formula  method  result
P4/mmm MnIr (110) grown on C2/c GdNbO4 (010)  r2SCAN+rVV10  shortest interatomic distance across the interface 1.98 Å; interface dipole potential step ΔV 0.962 eV
Pnma LaBO3 (100) grown on P3221 SiO2 (10-10)  r2SCAN+rVV10  shortest interatomic distance across the interface 1.63 Å
Pm-3m HoHg (110) grown on P-4m2 HgCdTe2 (112) [zincblende (110)]  r2SCAN+rVV10  shortest interatomic distance across the interface 2.76 Å; interface dipole potential step ΔV -0.509 eV
F-43m CdTe(110) on C2/c SrAl4O7(001)  r2SCAN+rVV10  shortest interatomic distance across the interface 2.17 Å; interface dipole potential step ΔV -1.14 eV
P4/mmm TiAl (101) grown on Fm-3m CaO (100)  r2SCAN+rVV10  shortest interatomic distance across the interface 1.89 Å; interface dipole potential step ΔV 2.83 eV
Fm-3m HoTe (100) grown on Pnma Mg2SiO4 (100)  r2SCAN+rVV10  shortest interatomic distance across the interface 2.29 Å; interface dipole potential step ΔV 1.12 eV
Pm-3m CoAl (110) grown on P-4m2 Ga2AsP (100) [zincblende (110)], coincidence cell 3  r2SCAN+rVV10  shortest interatomic distance across the interface 2.23 Å; interface dipole potential step ΔV 0.516 eV
Pm-3m ScPt3(100) on P63mc BeO(10-10)  r2SCAN+rVV10  shortest interatomic distance across the interface 2.15 Å; interface dipole potential step ΔV 0.620 eV